{"formula": "BaPt4Si4 (100) surface", "sg": "I4/m, tetragonal", "case": "12.7 Å thick layer", "xc": "optPBE-vdW", "vacuum work function [eV]": 4.40}
{"formula": "SrCuPtGe2 (100) surface", "sg": "I-4m2, tetragonal", "case": "8.6 Å thick layer", "xc": "HISS", "vacuum work function [eV]": 3.86}